First-principles data

grain boundary diffusion of Nb along the Σ5 (310)[001] symmetric tilt grain boundary in fcc Rh by DFT-PBEsol (remark: the same calculation in r2SCAN missed its lab check) => migration barrier of the pair of substitutional Nb and a vacancy on Rh sites (along [001]) 1.23 eV, migration barrier of the pair of substitutional Nb and a vacancy on Rh sites (along [1-30]) 1.35 eV, migration barrier of the Nb interstitial or interstitialcy (along [1-30]) 0.90 eV